intermetallic Nb2MnIn (No. 123) by r²SCAN => C11 262 GPa, C12 65.6 GPa, C13 90.4 GPa, C33 205 GPa, C44 100 GPa, C66 15.9 GPa
LaPd6Ge4 (lanthanum palladium germanide) (No. 187) by r²SCAN => absorptive part of the interband relative permittivity at 3 eV 12, absorptive part of the interband relative permittivity at 5 eV 8.1
intermetallic Y3Mg3RhZn2 (No. 189) by r²SCAN => R(450 nm) 45 %, R(550 nm) 60 %, R(633 nm) 63 %, R(650 nm) 63 %
Mg6CoTe2 (magnesium cobalt telluride) (No. 189) by r²SCAN => cobalt 3d occupation number per atom 8.4, occupied Co 3d band center relative to the valence band maximum -1.12 eV, tellurium 5s occupation number per atom 1.9, occupied Te 5s band center relative to the valence band maximum -12.21 eV, tellurium 5p occupation number per atom 5.3, occupied Te 5p band center relative to the valence band maximum -3.86 eV
ScZrPt2Zn2 (P-3m1) by r²SCAN => absorptive part of the interband relative permittivity at 3 eV 13, absorptive part of the interband relative permittivity at 5 eV 7.3
intermetallic Ca3InSn2 (No. 123) by r²SCAN => E_f -0.6 eV per atom
lanthanum bismuthide (No. 225) by r2SCAN+rVV10 => Re ε_r at 633 nm wavelength 10, Im(ε) at 633 nm 9.6
YCo5Ga7 (Imm2) by r²SCAN => gallium 4p occupation number per atom 2.3, occupied Ga 4p band centre relative to E_F -4.10 eV
intermetallic Y3Pt12Sn (No. 123) by r²SCAN => Y 4d partial density of states at the Fermi level per eV per Y atom 0.18, Pt 5d partial density of states at the Fermi level per eV per Pt atom 0.66, Sn 5s partial density of states at the Fermi level per eV per Sn atom 0.031, Sn 5p partial density of states at the Fermi level per eV per Sn atom 0.22
intermetallic ScNi4Zn8 (No. 139) by r²SCAN => unscreened intraband plasma energy 5.15 eV, lowest unscreened intraband plasma energy over electric-field directions 4.09 eV, energy of the lowest plasmon mode 13.28 eV, solar-weighted absorptance of an optically thick sample 35 %, visible light transmittance of a 10 nm film 24 %, spectral width of the indefinite-permittivity range 0.00 eV
intermetallic BaLaAg10 (No. 47) by r²SCAN => mean Bader charge on barium atoms 1.29 e, mean Bader charge on lanthanum atoms 1.59 e, mean Bader charge on silver atoms -0.29 e
La5Ni2Ge (lanthanum nickel germanide) (No. 140) by r²SCAN => K_0 52 GPa
intermetallic Y2Ag4Al3 (No. 69) by r²SCAN => R(450 nm) 56 %, R(550 nm) 57 %, R(633 nm) 56 %, R(650 nm) 56 %
SnZrSe2S2 (No. 31) by r2SCAN+rVV10 => zirconium 4d occupation number per atom 2.5, tin 5s occupation number per atom 1.2, occupied Sn 5s band center relative to the valence band maximum -7.76 eV, tin 5p occupation number per atom 2.0, selenium 4p occupation number per atom 4.4, occupied Se 4p band center relative to the valence band maximum -2.12 eV
intermetallic RhAuBi2 (No. 164) by r²SCAN => density of states at the Fermi energy 0.57 per eV per atom
CrB6H16 (P-1) by r2SCAN+rVV10 => mean-field critical temperature 15 K, T_CW 15 K, spin-wave bandwidth 3.8 meV
VKP2O7 (No. 14) by r2SCAN+U => Curie point temperature 6.6 K, mean-field critical temperature 9.7 K, T_CW 9.7 K, spin-wave bandwidth 4.2 meV, magnon stiffness constant D 10 meV Å², magnetic exchange stiffness (A_ex) 0.06 pJ/m
intermetallic TiAuZn (No. 189) by r²SCAN => density of states at the Fermi energy 0.35 per eV per atom
CoRu2O6 (cobalt ruthenium oxide) (No. 65) by r2SCAN+U => theoretical bandgap 0.0 eV
Rh3Sn (I4/mmm) by r²SCAN => ρλ figure of merit along the worst transport axis 18.4 ×10⁻¹⁶ Ω m², current spin polarization 53 %
C24H16Cu2FeI4N8 (P-1) by r2SCAN+rVV10 => copper electric field gradient (V_zz) 14.8 ×10²¹ V/m², η of the EFG at Cu 0.37, magnitude of the Cu quadrupole coupling constant 78.6 MHz, highest ν_NQR(Cu) 40.2 MHz, iron electric field gradient (V_zz) 3.35 ×10²¹ V/m², η of the EFG at Fe 0.45
HfZrCu2 (P4/mmm) by r²SCAN => average atomic basin volume of hafnium from Bader analysis 15.0 Å^3, average atomic basin volume of zirconium from Bader analysis 16.4 Å^3, average atomic basin volume of copper from Bader analysis 18.5 Å^3
Zr4Ru3Cu (Pmmm) by r²SCAN => zirconium 4d occupation number per atom 3.0, occupied Zr 4d band centre relative to E_F -2.62 eV, ruthenium 4d occupation number per atom 7.4, occupied Ru 4d band centre relative to E_F -2.67 eV, copper 3d occupation number per atom 9.7, occupied Cu 3d band centre relative to E_F -3.32 eV
FeMg2AsO6 (No. 146) by r2SCAN+U => magnetization M 0.0 μ_B/atom